| formula | symmetry | system | theory | remark | result |
|---|---|---|---|---|---|
| AuGaTe2 | P1 | -0.5% biaxial strain in the (001) plane | rVV10 | - | lowest optical-branch frequency at the BZ center (negative for an imaginary mode) 24.31 cm^-1 |
| TiNbO4 | #119 | +2% uniaxial strain along [001], other dimensions held | GGA-PBEsol | - | net spin moment 0.11 μB per atom |
| SnPb5SiO8 | #44 | - | r²SCAN | - | volume per atom 19.8 A^3/atom |
| RbAgAlF6 | #5 | - | SOGGA | - | formation energy per atom -2.52 eV per atom |
| ordered NbAs0.125P0.875 | #35 | +1.6% biaxial strain in the (010) plane | r²SCAN | - | maximum first-shell P–neighbour separation r_max 2.582 angstrom; εzz (z normal to the (010) plane) -1.268 % |
| GeSi3 | P-6m2 | -2% biaxial strain in the (0001) plane | GGA-PBEsol | - | strain-induced change in total energy 11.50 meV per atom; half-trace of the in-plane stress tensor (compression negative) -4.608 GPa |
| LiNbIrTl | #216 | - | GGA-PBEsol | - | lowest optical-branch frequency at the BZ center (negative for an imaginary mode) 148.4 cm^-1; Δn (ne − no) 0.000 |
| cubic CaSiO3 perovskite | #221 | +2% uniaxial strain along [001], other dimensions held | HSE | - | calculated minimum vertical band gap 6.619 eV; strain-induced change in total energy 4.147 meV per atom; uniaxial normal stress (compression negative) 7.080 GPa |
| VZn2Ga | #12 | - | PBEsol+DMFT | - | maximum long-time d-shell magnetic moment in the paramagnetic phase 0.345 μB; maximum short-time (τ = 0) d-shell moment 1.971 μB; QP mass enhancement 1.366 |
| Hg3Cd3SeTe5 | P3m1 | - | PET-MAD-S 1.6 (machine-learned potential) | without LO-TO splitting | highest-frequency Γ mode without LO–TO splitting 176 cm^-1 |
| Au4In7Sn | #215 | - | PET-OMAD-S (machine-learned potential) | - | polycrystalline shear modulus in the Voigt-Reuss-Hill approximation 13.74 GPa; VRH Young's modulus 38.61 GPa; elastic constant C11 85.17 GPa; elastic constant C12 59.26 GPa; elastic constant C44 14.29 GPa; Poisson's ratio νH in the Hill approximation 0.405 |
| TlTeO3F | #11 | - | GGA-PBEsol | - | CBM effective mass 0.80 m_e |
| GeSi2 | #164 | at 1.5 GPa | PBEsol on HSE06 bands with spin–orbit coupling | doubtful | electron mobility (directional average, 300 K) 1357 cm² V⁻¹ s⁻¹; μn (⊥ c, T = 300 K) 1377 cm² V⁻¹ s⁻¹; electron mobility (∥ c, 300 K) 1317 cm² V⁻¹ s⁻¹; directionally averaged hole mobility at 300 K 1300 cm² V⁻¹ s⁻¹; basal-plane hole mobility at 300 K 1438 cm² V⁻¹ s⁻¹; 300 K hole mobility along the crystallographic c axis 1024 cm² V⁻¹ s⁻¹ |
| LiAgAl2Se4 | I-4 | - | GGA-PBEsol | without LO-TO splitting | highest-frequency Γ mode without LO–TO splitting 363 cm^-1 |
| VGe2 | Fddd | - | AM05 | doubtful: it includes the strain energy of another functional's geometry | formation energy per atom -0.24 eV per atom |
| Ba2CuPtGe6 | #38 | - | OFR2 | - | volume per atom 20.9 A^3/atom |